Simulation summary

With DFT (r2SCAN), we obtain for Mg$_2$Ga$_5$ [I4/mmm] a density of 5.09 g/cm³, an energy above competing phases of -10 meV/atom, a cohesive energy of 2.65 eV/atom and a states at Fermi level of 0.23 per eV per atom.
With DFT (r2SCAN), we obtain for Cu$_{23}$Ag$_{17}$ [P1] a density of 9.75 g/cm³, an energy above competing phases of 115 meV/atom, a cohesive energy of 3.34 eV/atom and a states at Fermi level of 0.28 per eV per atom.
With r2SCAN+rVV10, we obtain for the Tm$_4$Bi$_3$Te (201) surface [Cmmm] a work function of 3.52 eV.
With DFT (r2SCAN), we obtain for Pd2Se [Pnma] an energy of formation of -0.18 eV per atom.
Calculations on W$_3$As$_2$O$_{12}$ [P2$_1$/c] with hybrid DFT (HSE06) yield a static permittivity of 7.8.
With DFT (r2SCAN), we obtain for spinel Ag$_2$MoO$_4$ a net moment of 0.00 μB per atom.
Calculations on La$_3$InO$_6$ [Cmc2$_1$] with DFT (r2SCAN) yield a net moment of 0.00 μB per atom.
Calculations on ordered Ba$_{0.5}$Sr$_{0.5}$Fe$_2$O$_4$ [P$\bar{3}$1m] (start: r²SCAN) with spin-polarised G0W0 from r2SCAN (with PBEsol+U's spin-orbit coupling added) yield a band gap by G0W0 from r2SCAN with spin-orbit coupling of 4.21 eV, a splitting of the conduction edge between the spins by G0W0 from r2SCAN with spin-orbit coupling of 0.00 eV and a margin from the conduction edge up to the lowest empty d level by G0W0 from r2SCAN with spin-orbit coupling of 0.00 eV.
With DFT (r2SCAN), we obtain for Hf2Ti2C3 [R-3m] (remark: the magnetic order is undecided) a largest atomic moment of 0.06 μB, a magnetisation of 0.03 T, a size of the spin polarisation at Fermi level of 34 % and a lead of parallel spins over the best other order of 1 meV per magnetic atom.
With r2SCAN+rVV10, we obtain for ordered Mg$_{0.75}$Cd$_{0.25}$O [Pmn2$_1$] a volume of 12.7 Å³ per atom.
With DFT (r2SCAN), we obtain for HfTi$_2$N$_3$ [P$\bar{3}$m1] a net moment of 0.00 μB per atom.
Calculations on TiTa$_2$Mo [Immm] with r2SCAN with the coupling to phonons yield a Sommerfeld coefficient γ in r2SCAN of 15.69 mJ/(mol K²).
With DFT (r2SCAN), we obtain for Nb$_3$Ni [Pm$\bar{3}$n] a spin polarisation of the current, negative for the minority spin of 0.00 %, a lowest plasma frequency of any direction of 3.19 eV, a highest plasma frequency of any direction of 3.19 eV, a resistivity times mean free path of 14.6 10⁻¹⁶ Ω m², a resistivity times mean free path, along the best axis of 14.6 10⁻¹⁶ Ω m² and a resistivity times mean free path, along the worst axis of 14.6 10⁻¹⁶ Ω m².
With r2SCAN+rVV10, we obtain for Zr3Ag4Zn2 [Cccm] a volume of 17.6 Å³ per atom.
With Boltzmann equation in the hybrid HSE06, with Ho's mass set to 88.9, we obtain for HoY$_7$O$_{12}$ [I2$_1$2$_1$2$_1$] (temperature: 300, mass of: Ho, mass: 88.9) a share of the lattice thermal conductivity that is tunnelling between modes at 300 K by the Boltzmann equation in HSE06, with one element's mass changed of 7.88 %, a share of the heat-carrying phonons' scattering that is by four-phonon collisions at 300 K by the Boltzmann equation in HSE06, with one element's mass changed of 2.1 %, a free path beyond which half of the heat is carried at 300 K by the Boltzmann equation in HSE06, with one element's mass changed of 117.6 nm, a lattice thermal conductivity along a at 300 K by the Boltzmann equation in HSE06, with one element's mass changed of 12.30 W/(m K), a lattice thermal conductivity along b at 300 K by the Boltzmann equation in HSE06, with one element's mass changed of 12.21 W/(m K) and a lattice thermal conductivity along c at 300 K by the Boltzmann equation in HSE06, with one element's mass changed of 12.20 W/(m K).
With DFT (r2SCAN), we obtain for CsZnAuSe$_2$ [Cmme] a volume of 29.3 Å³ per atom.